DFT results

TlCaMoCl6 (space group P-31c, trigonal) by r2SCAN+U+rVV10 shifted to the HSE06 gap => long-wavelength refractive index 1.86, electronic contribution to the dielectric constant 3.48, refractive index n (λ = 589 nm) 1.92, Δn(λ → ∞) 0.001, birefringence at 589 nm 0.004, Abbe number (ν_d) 21
RbCd(CO3)F (space group P-6m2, hexagonal) by r2SCAN shifted to the HSE06 gap => long-wavelength refractive index 1.63, electronic contribution to the dielectric constant 2.67, refractive index n (λ = 589 nm) 1.65, Δn(λ → ∞) 0.122, birefringence at 589 nm 0.131, Abbe number (ν_d) 50
K2ThBr6 (space group P21/c, monoclinic) by r2SCAN+rVV10 shifted to the HSE06 gap => long-wavelength refractive index 1.77, electronic contribution to the dielectric constant 3.12, refractive index n (λ = 589 nm) 1.80, Δn(λ → ∞) 0.010, birefringence at 589 nm 0.011, Abbe number (ν_d) 32
NaUBr6 (space group C2/c, monoclinic) by r2SCAN+rVV10 shifted to the HSE06 gap => long-wavelength refractive index 1.92, electronic contribution to the dielectric constant 3.67, refractive index n (λ = 589 nm) 2.00, Δn(λ → ∞) 0.008, birefringence at 589 nm 0.011, Abbe number (ν_d) 14